With DFT (PBEsol), we obtain for tetragonal Ti2WCu (P4/mmm, #123) a ρ(300 K) of 27 μΩ-cm. Calculations on tetragonal CaYRh2 (P4/mmm, #123) with PET-OMat-S (machine-learned potential) yield an incompressibility of 79 GPa. Calculations on tetragonal Rb2PdF5 (P4/mmm, #123) (at 7.5 GPa) with hybrid DFT (HSE06) (remark: without LO-TO splitting) yield an ω_max(Γ) of 579 cm⁻¹. Calculations on AlP (P42/mnm) (+3% uniaxial strain along [001]) with DFT (PBEsol) yield a computed lowest direct bandgap of 1.271 eV. As measured, unstrained AlP (phase not stated) has a smallest direct gap of 3.62 eV (77 K). With DFT (LDA), we obtain for orthorhombic RhAsO4 (Cmmm, #65) a N(E) within ~0.2 eV of E_F of 0.186 states/eV per atom. Calculations on HfTa2V3N6 (P-6m2) with HISS yield a computed E_gap of 0.0 eV. Calculations on tetragonal Hf2TaIr (P4/mmm, #123) with DFT (r2SCAN) yield a N(E) within ~0.2 eV of E_F of 0.778 states/eV per atom, a ⟨v_F⟩ of 4.076 10⁵ m/s, an isotropically averaged Drude plasma energy of 4.819 eV, an unscreened plasma energy in the basal plane of 5.454 eV, a c-axis Drude plasma frequency of 3.189 eV and a directionally averaged resistivity–mean free path product of 11.09 10⁻¹⁶ Ω m². With TM, we obtain for AgZn2InSe4 (I-42m) (on the lattice of AgZn2InS4) a computed E_gap of 1.1 eV. Calculations on triclinic Hf3Se2S3Te (P1, #1) with MN12-L (remark: doubtful) yield an electron effective mass m* of 0.54 m_0. With DFT (r2SCAN), we obtain for trigonal La2Pt2SbP (P3m1, #156) a basal-plane ρ_e-ph at 300 K of 49.44 μΩ-cm, a c-axis ρ_e-ph at 300 K of 279.0 μΩ-cm, a λ_ep of 0.319 and an electron mean free path at 300 K of 5.498 nm. Calculations on Ba2Bi2O2S3 (C2/m) (-1.5% biaxial strain in the (100) plane) with DFT (r2SCAN) yield a low-frequency dielectric constant of 49. Calculations on triclinic GaSH (P1, #1) with r2SCAN+D3(BJ) yield a cell parameter a of 3.575 Å, a unit cell dimension b of 3.575 Å, a unit-cell parameter c of 10.18 Å, a ρ of 3.028 g cm⁻³, an average nearest-neighbor distance of 1.798 Å and a mean bond length at the S site for 3-fold coordination of 2.326 Å. Calculations on tetragonal K2NaAsBr2Cl4 (I4/mmm, #139) with DFT (r2SCAN) yield a ρ of 2.715 g cm⁻³, an average nearest-neighbor distance of 2.767 Å, a cell parameter a of 7.299 Å, a unit-cell parameter c of 10.97 Å and a mean K-site bond distance (CN = 12) of 3.728 Å. Calculations on orthorhombic TiMo7 (Cmmm, #65) with hybrid DFT (HSE06) yield a computed E_gap of 0.0 eV. With rVV10, we obtain for MgYCu4 (F-43m) a formation energy of -0.2 eV per atom. Calculations on tetragonal Co2PtPdSi2 (P4mm, #99) with DFT (PBEsol) yield a frequency of the lowest Γ-point optical mode (negative values denote imaginary frequencies) of 104.6 cm⁻¹.